Ni(PF3)2* on NiSi(010) (Ni/Si termination, cell with b < a < c) | rev-vdW-DF2 | minimum adsorbate–surface Ni–Si distance 2.23 Å | nearest-neighbour distance from adsorbate Ni to surface Ni 2.47 Å | maximum Ni-P bond length within the adsorbate 2.13 Å | maximum F-P bond length within the adsorbate 1.59 Å
NiI surface species on a NiSi2(111) slab with silicon termination | rev-vdW-DF2 | minimum adsorbate–surface Ni–Si distance 2.23 Å | nearest-neighbour distance from adsorbate Ni to surface Ni 2.56 Å | minimum adsorbate–surface I–Si distance 2.69 Å | internal Ni-I bond length of the adsorbate 2.63 Å
Ni(iPr-dad) adsorbed on Ni-terminated δ-Ni2Si(100) (axes b < a < c), iPr-dad: 1,4-diisopropyl-1,4-diazabutadiene | rev-vdW-DF2 | minimum adsorbate–surface Ni–Si distance 2.31 Å | nearest-neighbour distance from adsorbate Ni to surface Ni 2.54 Å | minimum adsorbate–surface N–Ni distance 1.98 Å | minimum adsorbate–surface C–Ni distance 2.06 Å | r_max(C–C), adsorbate-internal bonds 1.53 Å | internal Ni-N bond length of the adsorbate 2.02 Å